Calculated properties

crystal & space group & system & functional & remark & result \\
\hline
one Fe atom on free-standing monolayer 1H-MoS2 with Nb in place of one Mo & - & - & rev-vdW-DF2 on r2SCAN+rVV10 geometries & the same calculation in r2SCAN+rVV10 missed its lab check & binding strength at the deepest site, measured from the isolated atom (positive if bound) 3.37 eV; energy at the most stable site relative to an adatom on the pristine sheet -1.09 eV \\
one Cr atom on free-standing pristine monolayer 1T-PtSe2 & - & - & HSE06+rVV10 on r2SCAN+rVV10 geometries & the same calculation in r2SCAN+rVV10 missed its lab check & binding strength at the deepest site, measured from the isolated atom (positive if bound) 1.88 eV \\
one Al atom on free-standing pristine monolayer 1H-WSe2, at 2% biaxial tension & - & - & rev-vdW-DF2 on r2SCAN+rVV10 geometries & the same calculation in r2SCAN+rVV10 missed its lab check & binding strength at the deepest site, measured from the isolated atom (positive if bound) 1.15 eV \\
iridium & Fm-3m & interstitial N paired with Al substituting for Ir, 108-site supercell, pair separation 4.22 Å, 1 common host neighbor, N coordinated by 4 Ir & PBEsol on rescaled r2SCAN geometries & not checked against measurements; the interaction reaches far, so further shells and periodic images may matter & E$_b$ (positive if bound) 0.086 eV \\
copper & Fm-3m & pair of carbon and hydrogen interstitials, supercell, N$_{sites}$ = 108 & DFT (r2SCAN) & not checked against measurements & binding energy E$_b$ in the most energetically favorable arrangement identified (positive values indicate attraction) 0.007 eV \\
one scandium atom on an unsupported, defect-free monolayer of 1T-PtS$_2$ & - & - & rev-vdW-DF2 on r2SCAN+rVV10 geometries & the same calculation in r2SCAN+rVV10 missed its lab check & binding strength at the deepest site, measured from the isolated atom (positive if bound) 5.88 eV; E$_{TS}$ − E$_{free}$ atom for penetration through the sheet -3.78 eV \\
isolated Hf atom on free-standing monolayer 1H-MoS$_2$ with one Nb-for-Mo substitution & - & - & r2SCAN+rVV10 & this method missed its lab check; a lower state that displaces an atom of the sheet isn't counted & binding strength at the deepest site, measured from the isolated atom (positive if bound) 4.47 eV; lowest-energy-site energy with respect to bulk hafnium 2.22 eV; energy at the most stable site relative to an adatom on the pristine sheet -1.67 eV \\
lone nickel atom on a free-standing one-layer 1T-HfSe$_2$ membrane with two Se vacancies, one in each face and as near each other as possible & - & - & RPBE on r2SCAN+rVV10 geometries & the same calculation in r2SCAN+rVV10 missed its lab check; the empty opening is metastable & binding strength at the deepest site, measured from the isolated atom (positive if bound) 4.61 eV; E$_{TS}$ − E$_{free}$ atom for penetration through the sheet -3.53 eV; energy at the most stable site relative to an adatom on the pristine sheet -1.12 eV; ΔE$_{TS}$ for passing through the sheet (ref. adatom on pristine sheet) -0.04 eV \\
Al & Fm-3m & Mn-F pair (Mn on Al's site and F off-centre on a vacant Al site), 108-site supercell, 4.26 Å apart, on lattice sites 2.82 Å apart, sharing no host neighbours, F beside 3 Al & DFT (r2SCAN) & this method missed its lab check on indium's pairs in Cu and Ag; may include binding to the vacancy beside F; may not be converged with the k-mesh & E$_b$ (positive if bound) -0.086 eV \\
one W atom on free-standing pristine monolayer h-BN, at 6% biaxial tension & - & - & RPBE on r2SCAN+rVV10 geometries & the same calculation in r2SCAN+rVV10 missed its lab check & binding strength at the deepest site, measured from the isolated atom (positive if bound) -0.01 eV; E$_{TS}$ − E$_{free}$ atom for penetration through the sheet 2.21 eV \\
lone gold atom on a free-standing one-layer 1T-TiS$_2$ membrane with two S vacancies, one in each face and as near each other as possible & - & - & rev-vdW-DF2 on r2SCAN+rVV10 geometries & the same calculation in r2SCAN+rVV10 missed its lab check; the empty opening is metastable & binding strength at the deepest site, measured from the isolated atom (positive if bound) 3.36 eV; E$_{TS}$ − E$_{free}$ atom for penetration through the sheet -2.08 eV; energy at the most stable site relative to an adatom on the pristine sheet -1.69 eV; ΔE$_{TS}$ for passing through the sheet (ref. adatom on pristine sheet) -0.40 eV \\
one Al atom on unsupported monolayer h-BN with a four-atom pore (one N and its three neighbours missing) & - & - & RPBE on r2SCAN+rVV10 geometries & the same calculation in r2SCAN+rVV10 missed its lab check & binding strength at the deepest site, measured from the isolated atom (positive if bound) 6.81 eV; energy at the most stable site relative to an adatom on the pristine sheet -6.85 eV \\
one Ru atom on free-standing monolayer graphene with a single-hexagon pore of six missing atoms & - & - & r2SCAN+rVV10 & this method missed its lab check & binding strength at the deepest site, measured from the isolated atom (positive if bound) 7.40 eV; lowest-energy-site energy with respect to bulk ruthenium -0.73 eV; energy at the most stable site relative to an adatom on the pristine sheet -5.96 eV \\
single Ag atom on free-standing monolayer 1H-WSe$_2$ with a V_WSe6 vacancy complex (one W and its six Se neighbours missing) & - & - & HSE06+rVV10 on r2SCAN+rVV10 geometries & the same calculation in r2SCAN+rVV10 missed its lab check; the empty opening is metastable & binding strength at the deepest site, measured from the isolated atom (positive if bound) 4.33 eV; energy at the most stable site relative to an adatom on the pristine sheet -3.72 eV \\
CuAl2 & I4/mcm & Ti-C pair (Ti on Al's site and interstitial C), θ phase structure, 96-site supercell, 2.07 Å apart, sharing 3 host neighbours, C beside 4 Al & PBEsol on rescaled r2SCAN geometries & not checked against measurements; the interaction reaches far, so further shells and periodic images may matter; may not be converged with the k-mesh & E$_b$ (positive if bound) 0.157 eV \\
single Ni atom on freestanding 1H-MoTe$_2$ monolayer with one Te vacancy in the top Te layer & - & - & RPBE on r2SCAN+rVV10 geometries & the same calculation in r2SCAN+rVV10 missed its lab check & binding strength at the deepest site, measured from the isolated atom (positive if bound) 3.83 eV; E$_{TS}$ − E$_{free}$ atom for penetration through the sheet -2.85 eV \\
one rhenium atom on free-standing graphene with a six-atom hole (one ring) whose 6 rim atoms are replaced by nitrogen & - & - & RPBE on r2SCAN+rVV10 geometries & the same calculation in r2SCAN+rVV10 missed its lab check; a second code binds it more weakly & binding strength at the deepest site, measured from the isolated atom (positive if bound) 3.64 eV \\
one Mg atom on a free-standing graphene monolayer with a divacancy and 4 substitutional O at its rim & - & - & rev-vdW-DF2 on r2SCAN+rVV10 geometries & the same calculation in r2SCAN+rVV10 missed its lab check & binding strength at the deepest site, measured from the isolated atom (positive if bound) 0.36 eV; energy at the most stable site relative to an adatom on the pristine sheet -0.20 eV \\
one potassium atom on an unsupported, defect-free monolayer of 1T-HfS$_2$ & - & - & RPBE on r2SCAN+rVV10 geometries & the same calculation in r2SCAN+rVV10 missed its lab check & binding strength at the deepest site, measured from the isolated atom (positive if bound) 2.34 eV \\
one Sr atom on free-standing monolayer 1H-WS2 with two S vacancies, one in each face and as close as they can be & - & - & r2SCAN+rVV10 & this method missed its lab check & binding strength at the deepest site, measured from the isolated atom (positive if bound) 3.59 eV; E$_{TS}$ − E$_{free}$ atom for penetration through the sheet 4.91 eV; lowest-energy-site energy with respect to bulk strontium -1.61 eV; energy at the through-sheet saddle point with respect to bulk strontium 6.88 eV; energy at the most stable site relative to an adatom on the pristine sheet -2.34 eV; ΔE$_{TS}$ for passing through the sheet (ref. adatom on pristine sheet) 6.16 eV \\
single zirconium adatom on a suspended pristine graphene membrane & - & - & RPBE on r2SCAN+rVV10 geometries & the same calculation in r2SCAN+rVV10 missed its lab check & binding strength at the deepest site, measured from the isolated atom (positive if bound) 1.39 eV; E$_{TS}$ − E$_{free}$ atom for penetration through the sheet 5.07 eV \\
lone copper atom on a free-standing one-layer 1T-HfS$_2$ membrane with two S vacancies, one in each face and as near each other as possible & - & - & HSE06+rVV10 on r2SCAN+rVV10 geometries & the same calculation in r2SCAN+rVV10 missed its lab check & binding strength at the deepest site, measured from the isolated atom (positive if bound) 3.30 eV; E$_{TS}$ − E$_{free}$ atom for penetration through the sheet -2.29 eV; energy at the most stable site relative to an adatom on the pristine sheet -0.90 eV; ΔE$_{TS}$ for passing through the sheet (ref. adatom on pristine sheet) 0.11 eV \\
one Mo atom on free-standing pristine monolayer 1H-MoS2 & - & - & RPBE on r2SCAN+rVV10 geometries & the same calculation in r2SCAN+rVV10 missed its lab check; a lower state that displaces an atom of the sheet isn't counted & binding strength at the deepest site, measured from the isolated atom (positive if bound) 1.31 eV \\
one silver atom on an unsupported, defect-free monolayer of 1T-ZrS$_2$ & - & - & r2SCAN+rVV10 & this method missed its lab check & binding strength at the deepest site, measured from the isolated atom (positive if bound) 1.73 eV; lowest-energy-site energy with respect to bulk silver 1.44 eV \\
Mo & Im-3m & Ti-O pair (Ti on Mo's site and interstitial O), 108-site supercell, 1.94 Å apart, sharing 2 host neighbours, O beside 3 Mo & PBEsol on rescaled r2SCAN geometries & not checked against measurements & E$_b$ (positive if bound) 0.620 eV \\
lone Co atom on a substrate-free h-BN monolayer having a divacancy & - & - & HSE06+rVV10 on r2SCAN+rVV10 geometries & the same calculation in r2SCAN+rVV10 missed its lab check & binding strength at the deepest site, measured from the isolated atom (positive if bound) 7.21 eV; E$_{TS}$ − E$_{free}$ atom for penetration through the sheet -7.06 eV; energy at the most stable site relative to an adatom on the pristine sheet -6.94 eV; ΔE$_{TS}$ for passing through the sheet (ref. adatom on pristine sheet) -6.80 eV \\
one Re atom on unsupported monolayer h-BN with a four-atom pore (one B and its three neighbours missing) & - & - & r2SCAN+rVV10 & this method missed its lab check; a second code binds it more weakly & binding strength at the deepest site, measured from the isolated atom (positive if bound) 3.80 eV \\
Ir adatom on a free-standing 1H-WSe$_2$ monolayer with a nearest-neighbour Se divacancy in the top layer & - & - & HSE06+rVV10 on r2SCAN+rVV10 geometries & the same calculation in r2SCAN+rVV10 missed its lab check & binding strength at the deepest site, measured from the isolated atom (positive if bound) 6.12 eV; E$_{TS}$ − E$_{free}$ atom for penetration through the sheet -2.29 eV; energy at the most stable site relative to an adatom on the pristine sheet -3.61 eV; ΔE$_{TS}$ for passing through the sheet (ref. adatom on pristine sheet) 0.22 eV \\
individual Cs atom on free-standing graphene with a pore-6 defect (six atoms of one ring removed), its 6 edge atoms each decorated with a single H & - & - & RPBE on r2SCAN+rVV10 geometries & the same calculation in r2SCAN+rVV10 missed its lab check & binding strength at the deepest site, measured from the isolated atom (positive if bound) 1.07 eV; E$_{TS}$ − E$_{free}$ atom for penetration through the sheet 2.14 eV; energy at the most stable site relative to an adatom on the pristine sheet 0.03 eV; ΔE$_{TS}$ for passing through the sheet (ref. adatom on pristine sheet) 3.24 eV \\
single Cr atom on free-standing monolayer 1H-MoSe$_2$ with a V_MoSe6 vacancy complex (one Mo and its six Se neighbours missing) & - & - & HSE06+rVV10 on r2SCAN+rVV10 geometries & the same calculation in r2SCAN+rVV10 missed its lab check; the empty opening is metastable; a lower state that displaces an atom of the sheet isn't counted & binding strength at the deepest site, measured from the isolated atom (positive if bound) 4.14 eV; energy at the most stable site relative to an adatom on the pristine sheet -3.11 eV \\
individual Pt atom on free-standing graphene with a pore-6 defect (six atoms of one ring removed), its 6 edge atoms each decorated with a single H & - & - & rev-vdW-DF2 on r2SCAN+rVV10 geometries & the same calculation in r2SCAN+rVV10 missed its lab check & binding strength at the deepest site, measured from the isolated atom (positive if bound) 2.35 eV; E$_{TS}$ − E$_{free}$ atom for penetration through the sheet -1.38 eV; energy at the most stable site relative to an adatom on the pristine sheet -0.50 eV; ΔE$_{TS}$ for passing through the sheet (ref. adatom on pristine sheet) 0.47 eV \\
one Mo atom on free-standing pristine monolayer GaS & - & - & RPBE on r2SCAN+rVV10 geometries & the same calculation in r2SCAN+rVV10 missed its lab check & binding strength at the deepest site, measured from the isolated atom (positive if bound) 2.33 eV \\